crystal; symmetry; method; result
MgNi₄S₆; #148; DFT (PBEsol); cell volume per atom 14.2 Å3/atom
InGaN₂; #115; PBE+D3(BJ); minimum optical phonon frequency ω_min at the Γ point (imaginary modes negative) 143.5 cm-1